Relaxed structures from a DFT study of Cu on Ge's site at the 90° Shockley partial in Ge (Fd-3m)

They can include metastable forms and reference structures, such as a clean host or a free molecule. Learned potentials proposed many of the starting structures, and made any amorphous part.

The defect in the dipole's cell (CuGe575, charge -1), relaxed in r2SCAN:
576
Lattice="19.6666 -19.7399 -0.006 21.9507 19.7399 -0.0039 0 0 16.0607" pbc="T T T"
Ge 17.173 -13.562 0.043
Ge 24.101 -13.56 0.038
Ge 19.487 -12.741 0.034
Ge 26.369 -12.693 0.028
Ge 12.454 -10.274 0.033
Ge 14.794 -9.443 -0.003
Ge 10.129 -6.035 0.048
Ge 34.405 6.962 0.047
Ge 27.414 9.459 -0.003
Ge 29.752 10.298 0.031
Ge 15.81 12.722 0.002
Ge 22.702 12.748 0.03
Ge 18.08 13.58 0.024
Ge 25.015 13.568 0.043
Ge 21.928 -16.856 0.094
Ge 17.267 -16.026 0.083
Ge 7.796 -6.939 0.053
Ge 10.118 -3.513 0.07
Ge 33.167 -2.985 0.068
Ge 5.265 -2.867 0.11
Ge 39.539 -0.414 0.143
Ge 36.903 2.881 0.09
Ge 9.039 3.026 0.115
Ge 32.071 3.569 0.087
Ge 4.532 3.727 0.098
Ge 32.065 6.08 0.058
Ge 17.959 16.036 0.066
Ge 24.908 16.03 0.085
Ge 20.237 16.87 0.077
Ge 2.57 0.423 0.192
Ge 37.137 0.407 0.173
Ge 4.927 -0.408 0.264
Ge 9.487 0.649 0.548
Ge 32.689 -0.613 0.575
Ge 11.866 0.666 1.491
Ge 30.339 -0.66 1.551
Ge 16.459 -0.414 1.764
Ge 23.414 -0.406 1.836
Ge 18.824 0.413 1.828
Ge 25.775 0.42 1.782
Ge 29.776 -10.229 1.937
Ge 32.088 -7.097 1.936
Ge 25.228 -6.994 1.943
Ge 20.667 -6.162 1.943
Ge 27.528 -6.192 1.92
Ge 27.589 -3.755 1.887
Ge 20.782 -3.699 1.903
Ge 13.732 -3.625 1.897
Ge 29.897 -3.046 1.871
Ge 16.138 -2.862 1.892
Ge 23.116 -2.859 1.894
Ge 19.109 2.865 1.889
Ge 26.083 2.872 1.901
Ge 12.309 3.047 1.863
Ge 28.483 3.64 1.911
Ge 21.443 3.707 1.901
Ge 14.623 3.752 1.878
Ge 14.679 6.192 1.918
Ge 21.547 6.17 1.94
Ge 16.978 7.002 1.937
Ge 10.12 7.098 1.937
Ge 12.434 10.231 1.944
Ge 20.654 -13.565 2.047
Ge 15.991 -12.742 2.047
Ge 22.949 -12.735 2.038
Ge 15.97 -10.268 2.009
Ge 22.914 -10.279 1.994
Ge 18.3 -9.452 1.995
Ge 11.287 -9.414 2.043
Ge 25.205 -9.438 1.982
Ge 18.337 -6.987 1.952
Ge 11.303 -6.905 2.044
Ge 34.351 -6.232 2.024
Ge 13.664 -6.11 1.958
Ge 28.546 6.127 1.965
Ge 7.849 6.254 2.047
Ge 23.878 6.995 1.953
Ge 30.914 9.447 2.047
Ge 16.992 9.451 1.971
Ge 23.906 9.462 1.993
Ge 19.284 10.29 1.987
Ge 26.236 10.282 2.008
Ge 19.236 12.748 2.025
Ge 26.207 12.755 2.045
Ge 21.531 13.575 2.04
Ge 18.462 -16.85 2.096
Ge 20.757 -16.023 2.092
Ge 13.665 -13.579 2.064
Ge 6.582 -6.14 2.065
Ge 34.281 -3.796 2.073
Ge 6.5 -3.666 2.103
Ge 36.506 -2.878 2.097
Ge 8.821 -2.766 2.116
Ge 33.375 2.791 2.121
Ge 5.684 2.896 2.115
Ge 35.693 3.686 2.096
Ge 7.907 3.823 2.11
Ge 30.899 6.941 2.053
Ge 21.413 16.034 2.081
Ge 23.709 16.858 2.095
Ge 1.431 -0.419 2.177
Ge 40.681 0.421 2.153
Ge 36.136 -0.425 2.271
Ge 6.044 0.445 2.292
Ge 8.425 -0.324 2.483
Ge 33.763 0.349 2.503
Ge 12.936 -0.31 3.575
Ge 29.283 0.316 3.618
Ge 15.34 0.424 3.75
Ge 19.941 -0.418 3.846
Ge 26.888 -0.417 3.77
Ge 28.629 -9.447 3.947
Ge 28.632 -7.028 3.932
Ge 30.947 -6.324 3.931
Ge 24.118 -6.148 3.945
Ge 30.948 -3.921 3.9
Ge 17.287 -3.696 3.907
Ge 24.225 -3.688 3.906
Ge 19.648 -2.872 3.906
Ge 26.543 -2.865 3.885
Ge 12.561 -2.758 3.897
Ge 22.296 0.427 3.851
Ge 29.653 2.771 3.911
Ge 15.677 2.87 3.877
Ge 22.574 2.883 3.909
Ge 17.997 3.695 3.9
Ge 24.934 3.706 3.915
Ge 11.258 3.93 3.896
Ge 18.095 6.155 3.938
Ge 11.262 6.331 3.932
Ge 13.579 7.032 3.932
Ge 19.493 -12.736 4.05
Ge 26.369 -12.692 4.042
Ge 12.453 -10.276 4.049
Ge 19.462 -10.274 4.007
Ge 26.339 -10.258 3.994
Ge 14.793 -9.444 4.012
Ge 21.773 -9.446 3.996
Ge 14.826 -6.96 3.97
Ge 21.808 -6.986 3.956
Ge 17.18 -6.162 3.955
Ge 25.032 6.174 3.959
Ge 20.405 6.994 3.953
Ge 27.385 6.976 3.977
Ge 13.579 9.45 3.952
Ge 20.43 9.456 3.99
Ge 27.412 9.461 4.015
Ge 15.867 10.269 3.988
Ge 22.742 10.284 4.004
Ge 15.829 12.705 4.032
Ge 22.701 12.747 4.042
Ge 18.096 13.572 4.045
Ge 21.927 -16.856 4.107
Ge 17.282 -16.017 4.101
Ge 17.181 -13.556 4.06
Ge 24.101 -13.56 4.052
Ge 7.793 -6.934 4.07
Ge 10.129 -6.034 4.064
Ge 10.117 -3.512 4.085
Ge 33.167 -3.012 4.11
Ge 5.263 -2.866 4.121
Ge 36.926 2.884 4.116
Ge 9.039 3.027 4.129
Ge 32.091 3.532 4.096
Ge 4.531 3.727 4.111
Ge 32.074 6.057 4.067
Ge 34.407 6.959 4.065
Ge 29.748 10.304 4.051
Ge 25.014 13.569 4.056
Ge 17.992 16.025 4.098
Ge 24.905 16.031 4.097
Ge 20.262 16.867 4.105
Ge 39.614 -0.411 4.193
Ge 2.563 0.421 4.192
Ge 37.261 0.423 4.249
Ge 4.923 -0.407 4.268
Ge 32.726 -0.638 4.586
Ge 9.484 0.649 4.563
Ge 30.358 -0.658 5.543
Ge 11.863 0.665 5.506
Ge 16.463 -0.414 5.785
Ge 25.781 0.421 5.806
Ge 32.087 -7.091 5.949
Ge 27.532 -6.186 5.935
Ge 20.782 -3.698 5.918
Ge 27.595 -3.747 5.899
Ge 13.733 -3.625 5.914
Ge 29.907 -3.041 5.889
Ge 16.14 -2.861 5.909
Ge 23.115 -2.857 5.91
Ge 23.42 -0.405 5.854
Ge 18.829 0.414 5.852
Ge 19.108 2.868 5.908
Ge 26.088 2.872 5.917
Ge 12.308 3.045 5.878
Ge 28.49 3.637 5.929
Ge 21.443 3.707 5.923
Ge 14.623 3.75 5.893
Ge 14.68 6.189 5.934
Ge 15.971 -10.268 6.024
Ge 22.918 -10.275 6.009
Ge 29.775 -10.229 5.952
Ge 18.3 -9.452 6.01
Ge 25.208 -9.434 5.997
Ge 18.337 -6.986 5.968
Ge 25.232 -6.989 5.957
Ge 20.667 -6.161 5.959
Ge 34.358 -6.245 6.043
Ge 13.664 -6.109 5.973
Ge 28.549 6.124 5.98
Ge 21.546 6.171 5.959
Ge 16.981 6.993 5.951
Ge 23.877 6.996 5.972
Ge 10.119 7.097 5.951
Ge 16.999 9.438 5.988
Ge 23.904 9.463 6.01
Ge 12.432 10.234 5.956
Ge 19.289 10.284 6.004
Ge 26.234 10.282 6.026
Ge 19.246 12.74 6.046
Ge 18.476 -16.845 6.116
Ge 20.766 -16.017 6.108
Ge 13.668 -13.583 6.081
Ge 20.661 -13.56 6.063
Ge 15.993 -12.742 6.063
Ge 22.954 -12.731 6.054
Ge 11.288 -9.415 6.058
Ge 11.303 -6.905 6.059
Ge 6.578 -6.136 6.081
Ge 34.294 -3.812 6.104
Ge 6.496 -3.663 6.118
Ge 36.517 -2.884 6.113
Ge 8.819 -2.764 6.131
Ge 33.384 2.771 6.141
Ge 5.68 2.895 6.13
Ge 35.699 3.681 6.115
Ge 7.905 3.821 6.124
Ge 7.847 6.253 6.062
Ge 30.906 6.93 6.062
Ge 30.917 9.44 6.056
Ge 26.204 12.757 6.061
Ge 21.539 13.57 6.058
Ge 21.428 16.027 6.105
Ge 23.719 16.857 6.115
Ge 1.469 -0.417 6.202
Ge 40.745 0.432 6.187
Ge 36.164 -0.428 6.285
Ge 6.032 0.443 6.306
Ge 8.418 -0.323 6.496
Ge 33.786 0.328 6.525
Ge 12.933 -0.31 7.589
Ge 29.325 0.315 7.639
Ge 26.921 -0.418 7.782
Ge 15.335 0.425 7.764
Ge 28.636 -7.026 7.945
Ge 30.95 -6.318 7.946
Ge 30.962 -3.914 7.919
Ge 17.291 -3.694 7.924
Ge 24.228 -3.686 7.919
Ge 19.655 -2.87 7.925
Ge 26.546 -2.862 7.898
Ge 12.56 -2.758 7.912
Ge 19.959 -0.417 7.87
Ge 22.323 0.425 7.881
Ge 29.671 2.773 7.927
Ge 15.675 2.87 7.893
Ge 22.582 2.882 7.928
Ge 17.994 3.697 7.918
Ge 24.945 3.701 7.937
Ge 11.256 3.929 7.91
Ge 11.261 6.33 7.946
Ge 13.576 7.032 7.945
Ge 19.464 -10.272 8.022
Ge 26.34 -10.257 8.009
Ge 14.796 -9.442 8.027
Ge 21.775 -9.445 8.011
Ge 28.63 -9.445 7.961
Ge 14.828 -6.958 7.985
Ge 21.809 -6.984 7.97
Ge 17.183 -6.161 7.971
Ge 24.119 -6.146 7.96
Ge 18.093 6.157 7.958
Ge 25.036 6.17 7.976
Ge 20.404 6.995 7.97
Ge 27.389 6.97 7.994
Ge 13.577 9.45 7.965
Ge 20.43 9.457 8.01
Ge 27.413 9.458 8.03
Ge 15.87 10.256 7.999
Ge 22.741 10.285 8.023
Ge 15.834 12.686 8.046
Ge 21.928 -16.855 8.127
Ge 17.286 -16.015 8.116
Ge 17.185 -13.554 8.076
Ge 24.101 -13.56 8.068
Ge 19.496 -12.733 8.064
Ge 26.369 -12.692 8.058
Ge 12.456 -10.275 8.063
Ge 7.794 -6.935 8.082
Ge 10.128 -6.033 8.078
Ge 10.116 -3.511 8.099
Ge 33.188 -3.02 8.133
Ge 5.265 -2.866 8.141
Ge 36.934 2.882 8.134
Ge 9.037 3.026 8.144
Ge 32.106 3.535 8.116
Ge 4.532 3.727 8.128
Ge 32.079 6.056 8.078
Ge 34.411 6.961 8.08
Ge 29.75 10.302 8.061
Ge 22.703 12.747 8.064
Ge 18.097 13.566 8.059
Ge 25.015 13.57 8.075
Ge 17.992 16.018 8.118
Ge 24.908 16.031 8.118
Ge 20.261 16.863 8.119
Ge 39.636 -0.411 8.194
Ge 2.569 0.423 8.226
Ge 4.926 -0.407 8.295
Ge 37.299 0.423 8.252
Ge 32.805 -0.639 8.645
Ge 9.48 0.648 8.577
Ge 11.861 0.665 9.52
Ge 30.427 -0.674 9.553
Ge 16.459 -0.413 9.796
Ge 25.857 0.411 9.848
Ge 27.53 -6.189 9.948
Ge 20.792 -3.695 9.936
Ge 27.598 -3.75 9.907
Ge 13.732 -3.624 9.928
Ge 29.906 -3.047 9.909
Ge 16.139 -2.861 9.924
Ge 23.13 -2.855 9.93
Ge 23.467 -0.407 9.885
Ge 18.823 0.414 9.862
Ge 19.108 2.867 9.922
Ge 26.108 2.869 9.938
Ge 12.306 3.046 9.893
Ge 21.443 3.709 9.936
Ge 14.621 3.752 9.908
Ge 14.678 6.192 9.949
Ge 15.976 -10.263 10.039
Ge 22.916 -10.278 10.024
Ge 29.773 -10.231 9.966
Ge 18.305 -9.447 10.025
Ge 25.206 -9.437 10.012
Ge 32.084 -7.094 9.965
Ge 18.342 -6.982 9.983
Ge 25.231 -6.992 9.971
Ge 34.361 -6.262 10.049
Ge 20.674 -6.157 9.975
Ge 13.664 -6.109 9.988
Ge 28.51 3.627 9.952
Ge 28.557 6.119 9.996
Ge 21.546 6.172 9.974
Ge 16.978 6.998 9.971
Ge 23.877 6.996 9.986
Ge 10.118 7.096 9.966
Ge 16.994 9.444 10.011
Ge 23.906 9.463 10.026
Ge 12.428 10.233 9.969
Ge 19.286 10.287 10.022
Ge 26.235 10.282 10.04
Ge 18.468 -16.849 10.134
Ge 20.76 -16.021 10.126
Ge 13.677 -13.578 10.094
Ge 20.657 -13.563 10.079
Ge 15.997 -12.735 10.076
Ge 22.95 -12.734 10.07
Ge 11.289 -9.411 10.07
Ge 11.303 -6.903 10.073
Ge 6.581 -6.14 10.097
Ge 34.274 -3.846 10.138
Ge 6.499 -3.666 10.135
Ge 36.492 -2.89 10.115
Ge 8.82 -2.765 10.147
Ge 33.415 2.721 10.129
Ge 5.682 2.895 10.147
Ge 35.693 3.69 10.124
Ge 7.906 3.821 10.14
Ge 7.847 6.252 10.077
Ge 30.908 6.94 10.068
Ge 30.918 9.445 10.067
Ge 19.24 12.743 10.066
Ge 26.206 12.756 10.077
Ge 21.534 13.573 10.076
Ge 21.422 16.031 10.123
Ge 23.715 16.859 10.134
Ge 1.45 -0.418 10.229
Ge 36.177 -0.427 10.248
Ge 40.713 0.424 10.219
Ge 6.04 0.444 10.327
Ge 8.422 -0.324 10.515
Ge 33.84 0.282 10.643
Ge 12.932 -0.31 11.604
Ge 29.508 0.294 11.701
Ge 27.028 -0.439 11.829
Ge 15.334 0.425 11.778
Ge 30.967 -3.938 11.927
Ge 17.291 -3.694 11.937
Ge 24.244 -3.686 11.939
Ge 19.653 -2.871 11.936
Ge 26.572 -2.872 11.922
Ge 12.56 -2.758 11.927
Ge 19.95 -0.417 11.874
Ge 22.31 0.426 11.878
Ge 29.712 2.773 11.947
Ge 15.674 2.871 11.907
Ge 22.582 2.882 11.938
Ge 17.993 3.697 11.932
Ge 24.945 3.704 11.945
Ge 11.257 3.93 11.926
Ge 19.463 -10.274 12.038
Ge 26.332 -10.266 12.024
Ge 28.62 -9.456 11.976
Ge 14.798 -9.438 12.041
Ge 21.775 -9.446 12.027
Ge 14.829 -6.956 12
Ge 21.813 -6.984 11.987
Ge 28.622 -7.041 11.959
Ge 30.928 -6.331 11.957
Ge 17.184 -6.16 11.985
Ge 24.126 -6.147 11.977
Ge 33.102 -2.857 12.029
Ge 18.092 6.157 11.974
Ge 25.037 6.172 11.988
Ge 11.26 6.331 11.962
Ge 13.576 7.034 11.961
Ge 20.403 6.996 11.985
Ge 27.391 6.972 12.004
Ge 13.575 9.452 11.979
Ge 20.429 9.458 12.025
Ge 27.415 9.458 12.043
Ge 15.864 10.268 12.025
Ge 22.741 10.285 12.037
Ge 21.926 -16.858 12.142
Ge 17.271 -16.024 12.133
Ge 17.178 -13.56 12.09
Ge 24.098 -13.564 12.084
Ge 19.491 -12.737 12.081
Ge 26.365 -12.698 12.074
Ge 12.459 -10.267 12.077
Ge 7.795 -6.938 12.099
Ge 10.129 -6.035 12.094
Ge 10.117 -3.513 12.115
Ge 36.915 2.87 12.14
Ge 32.128 3.569 12.08
Ge 4.53 3.724 12.144
Ge 32.085 6.075 12.078
Ge 34.412 6.974 12.086
Ge 29.752 10.299 12.076
Ge 15.819 12.702 12.071
Ge 22.702 12.747 12.078
Ge 18.085 13.575 12.076
Ge 25.015 13.569 12.09
Ge 17.976 16.03 12.121
Ge 24.908 16.03 12.133
Ge 20.25 16.866 12.138
Ge 5.265 -2.867 12.157
Ge 39.589 -0.415 12.238
Ge 2.568 0.421 12.242
Ge 9.038 3.027 12.16
Ge 4.926 -0.408 12.31
Ge 37.218 0.401 12.28
Cu 32.647 -0.598 12.498
Ge 9.484 0.649 12.594
Ge 11.863 0.666 13.536
Ge 30.56 -0.68 13.717
Ge 16.459 -0.413 13.81
Ge 25.817 0.412 13.816
Ge 27.616 -3.753 13.938
Ge 20.787 -3.699 13.947
Ge 13.733 -3.624 13.943
Ge 29.93 -3.049 13.925
Ge 16.139 -2.861 13.938
Ge 23.124 -2.859 13.938
Ge 23.439 -0.408 13.873
Ge 18.823 0.414 13.874
Ge 19.108 2.867 13.935
Ge 26.104 2.866 13.942
Ge 12.307 3.047 13.909
Ge 28.507 3.634 13.949
Ge 21.443 3.708 13.948
Ge 14.622 3.753 13.923
Ge 22.916 -10.278 14.04
Ge 29.771 -10.23 13.981
Ge 18.3 -9.453 14.04
Ge 25.207 -9.438 14.028
Ge 32.075 -7.095 13.972
Ge 18.339 -6.986 13.998
Ge 25.235 -6.993 13.99
Ge 20.67 -6.161 13.988
Ge 27.535 -6.191 13.967
Ge 13.665 -6.109 14.003
Ge 34.216 -3.756 14.037
Ge 28.555 6.122 14.006
Ge 14.678 6.192 13.964
Ge 21.547 6.171 13.987
Ge 16.979 6.998 13.987
Ge 23.878 6.997 13.999
Ge 10.117 7.097 13.982
Ge 16.994 9.444 14.025
Ge 23.906 9.464 14.039
Ge 12.427 10.233 13.986
Ge 19.284 10.29 14.036
Ge 18.467 -16.848 14.146
Ge 20.759 -16.02 14.141
Ge 13.66 -13.579 14.104
Ge 20.657 -13.563 14.094
Ge 15.988 -12.743 14.091
Ge 22.95 -12.734 14.085
Ge 15.97 -10.268 14.054
Ge 11.289 -9.413 14.087
Ge 11.303 -6.904 14.089
Ge 34.325 -6.201 14.056
Ge 6.582 -6.14 14.112
Ge 36.458 -2.879 14.117
Ge 35.683 3.684 14.134
Ge 7.846 6.252 14.093
Ge 30.91 6.932 14.082
Ge 30.919 9.44 14.085
Ge 26.236 10.282 14.054
Ge 19.237 12.747 14.076
Ge 26.207 12.756 14.091
Ge 21.533 13.572 14.09
Ge 21.419 16.029 14.134
Ge 23.712 16.857 14.148
Ge 6.499 -3.666 14.15
Ge 8.821 -2.765 14.162
Ge 1.45 -0.42 14.243
Ge 35.949 -0.447 14.241
Ge 40.715 0.428 14.226
Ge 33.336 2.847 14.166
Ge 5.682 2.894 14.162
Ge 7.906 3.821 14.156
Ge 6.04 0.443 14.341
Ge 8.423 -0.324 14.53
Ge 33.446 0.396 14.451
Ge 12.934 -0.31 15.619
Ge 29.294 0.305 15.661
Ge 26.897 -0.429 15.818
Ge 15.336 0.425 15.793
Ge 26.546 -2.875 15.928
Ge 12.56 -2.758 15.942
Ge 19.948 -0.419 15.886
Ge 22.308 0.426 15.887
Ge 15.675 2.871 15.922
Ge 22.581 2.882 15.95
Ge 17.995 3.696 15.946
Ge 11.258 3.931 15.942
Ge 26.339 -10.259 16.04
Ge 21.771 -9.45 16.042
Ge 28.629 -9.448 15.993
Ge 14.827 -6.959 16.015
Ge 21.807 -6.989 16.002
Ge 28.635 -7.029 15.979
Ge 30.952 -6.331 15.981
Ge 17.182 -6.162 16
Ge 24.118 -6.151 15.99
Ge 30.958 -3.932 15.955
Ge 17.289 -3.695 15.951
Ge 24.227 -3.692 15.952
Ge 19.652 -2.872 15.95
Ge 29.652 2.767 15.962
Ge 24.943 3.703 15.952
Ge 18.093 6.156 15.988
Ge 25.037 6.171 16.001
Ge 11.261 6.332 15.977
Ge 13.577 7.034 15.976
Ge 20.404 6.996 15.999
Ge 27.39 6.973 16.017
Ge 13.575 9.452 15.994
Ge 20.43 9.458 16.037
Ge 15.858 10.281 16.03
Ge 19.459 -10.277 16.053
Ge 22.742 10.285 16.051
